Calculated properties

Task: estimate the DFT-PBEsol result for ZrO2:Tm (Pca2₁, 6.25% cation-site substitution, 1.56% of O sites vacant for charge balance) (0 GPa, Zr30Tm2O63 quasirandom supercell, single configuration, single domain, 1-axis on the long axis, 3-axis on the polarization vector as defined from cubic fluorite) (remark: not checked against measurements).
Answer: elastic constant C44 76 GPa, elastic constant C55 73 GPa and elastic constant C66 107 GPa

Q: What does DFT-HSE06 give for Mg- and Ta-codoped o-Hf0.5Zr0.5O2 (Pca2₁), Mg at 3.12% and Ta at 6.25% of the cation sublattice (0 GPa, Zr15Hf14Ta2MgO64 quasirandom supercell, single configuration, single domain, 1-axis on the long axis, 3-axis on the polarization vector as defined from cubic fluorite) (remark: not checked against measurements)?
A: The elastic constant C44 is 92 GPa, the elastic constant C55 is 83 GPa and the elastic constant C66 is 123 GPa.